## Si0.967Ta0.033C (F-43m, no. 216), disordered solid solution
DFT (r2SCAN) results
E_form: -0.25 eV/atom

## Mn0.75Zr0.25Pt3 (Pm-3m), random alloy
DFT (r2SCAN) results
E_form: -0.67 eV/atom

## V0.25Fe1.75O3 (R-3c, no. 167), disordered solid solution
r2SCAN+U results
E_form: -1.80 eV/atom

## Ba2YMoO6 (P-1)
r2SCAN+U results
E_form: -3.09 eV/atom

## Cu2ZnSi0.625Sn0.375S4 (Pmn21, no. 31), disordered solid solution
DFT (r2SCAN) results
E_form: -0.63 eV/atom

## LaCo (R-3m, no. 166)
r2SCAN+rVV10 results
E_form: 0.00 eV/atom

## YZr4N4 (I4/m, no. 87)
DFT (r2SCAN) results
E_form: -1.74 eV/atom

## V5Te8 (C2/m, no. 12)
r2SCAN+rVV10 results
E_form: -0.56 eV/atom

## Cd4SiS6 (Cc, no. 9)
DFT (r2SCAN) results
E_form: -0.81 eV/atom

## Ni0.938Ge0.062O (Fm-3m, no. 225), disordered solid solution
r2SCAN+U results
E_form: -1.17 eV/atom

## Sr1.476Ca1.524SnO (Pm-3m, no. 221), disordered solid solution
r2SCAN+rVV10 results
E_form: -1.78 eV/atom

## YAlSe3 (Cmc21, no. 36)
r2SCAN+rVV10 results
E_form: -1.57 eV/atom